Q: What does HISS give for the point defect O_i[0] in MgNZr3 [Pmmm, No. 47] (calculated in a cell of 30 atoms)?
A: The density of states within about 0.4 eV of the Fermi level is 0.408 states/eV per atom.